## orthorhombic Ti5TaRu6 (Immm), (001)-oriented surface, thickness t = 19.5 Å
PBEsol results
surface energy per unit area: 2.73 J m⁻²

## NbV5 (P-3m1)
r2SCAN results
DOS within ~0.2 eV of EF: 1.534 states/eV per atom

## monoclinic Si5Ge4Sn (Cm), Ga substituting for Sn (GaSn), 1 out of 5
PBEsol results
calculated E_LUMO − E_HOMO: 0.000 eV

## GaAl4N5 (Cm), neutral F interstitial, 50-atom cell
LDA results
remark: doubtful
net μ_spin per cell: 0.082 μB
highest spin magnetic moment among all atomic sites: 0.007 μB

## tetragonal Co2NiAl (P4/mmm), Sn substituting for Al (SnAl), 1 out of 8
PBEsol results
a-axis length: 3.476 Å
c lattice constant: 3.696 Å
⟨d⟩ from the doped site to its 12 NNs: 2.572 Å
change in average atomic volume: 1.745 %

## monoclinic In3GaTe2Se2 (Pm), isolated sheet, 2L
HSE12 results
remark: doubtful
electron affinity (EA): 4.20 eV

## tetragonal WFe2Ni (I-4m2), Re substituting for W (ReW), 1 out of 8
PBEsol results
DOS within ~0.4 eV of EF: 0.912 states/eV per atom
spin polarization around the Fermi energy: -8.05 %
net μ_spin per cell: 20.86 μB
highest spin magnetic moment among all atomic sites: 1.817 μB

## tetragonal Ti2CoCu (P4mm), (110)-oriented surface, thickness t = 4.3 Å
PBEsol results
surface energy per unit area: 1.95 J m⁻²

## Cu3Au-type PdCu3, As substituting for Cu (AsCu), 8.33% As doping
PBEsol+DMFT results
largest lasting magnetic moment of any d shell in the paramagnetic regime: 0.013 μB
maximum short-time (τ = 0) d-shell moment: 0.635 μB

## Ga5Al3Se7S (P3m1)
DD-r2SCANH results
calculated largest gap near EF: 2.039 eV
calculated E_LUMO − E_HOMO: 2.039 eV

## BaSrGa4O8 (Imm2), neutral Ga vacancy, 28-atom cell
r2SCAN+D3(BJ)-ATM results
net μ_spin per cell: 3 μB
highest spin magnetic moment among all atomic sites: 0.723 μB

## rhombohedral Sr4HgPb2 (R-3m), Ga substituting for Pb (GaPb), 1 out of 8
r2SCAN0 results
remark: doubtful
calculated largest gap near EF: 0.961 eV
calculated E_LUMO − E_HOMO: 0.961 eV
net μ_spin per cell: 1 μB

## BaCu2Ga5 (Immm)
optPBE-vdW results
remark: doubtful: it includes the strain energy of another functional's geometry
E_form: -0.27 eV per atom

## trigonal In4P3As (P3m1), (11-20)-oriented surface, thickness t = 4.2 Å
HSE06 results
calculated Eg: 2.65 eV

## hexagonal SrHOBr (P63mc), (11-20)-oriented surface, thickness t = 10.4 Å
MS-PBEl results
VBM depth below vacuum: 6.08 eV

## tetragonal Ga5PAs4 (I-4m2), (100)-oriented surface, thickness t = 4.0 Å
HSE06 results
surface energy per unit area: 0.54 J m⁻²

## rhombohedral Ta2W5 (R-3m)
EAM (force field) results
remark: without LO-TO splitting
highest optical phonon frequency at Γ: 193 cm⁻¹

## orthorhombic Cs2AuBi (Cmcm), neutral Bi vacancy (VBi), supercell size: 32 atoms
r2SCAN results
remark: doubtful
net μ_spin per cell: 0.999 μB

## monoclinic LuWO4 (C2/c)
PBEsol results
DOS within ~0.4 eV of EF: 0.471 states/eV per atom

## tetragonal NiZrP2 (P4/nmm)
r2SCAN results
a-axis length: 3.594 Å
c lattice constant: 8.953 Å

## tetragonal SnSTe (I41md), Se substituting for Te (SeTe), 1 out of 8
r2SCAN-L results
DOS within ~0.4 eV of EF: 0.300 states/eV per atom

## hexagonal TiZnGa (P-6m2), (11-20)-oriented surface, thickness t = 12.5 Å
HSE06 results
remark: doubtful: it includes the strain energy of another functional's geometry
surface energy per unit area: 1.47 J m⁻²

## Ba3Pd2Ge4, (110) slab, thickness ≈ 8 Å, indices referred to the ordered cell, Ni substituted for the outermost Pd
BEEF-vdW results
vacuum work function: 3.30 eV

## wurtzstannite copper zinc silicon selenide, Fe substituting for Zn (FeZn), 1 out of 4
PBEsol results
ΔE_sub: 1.36 eV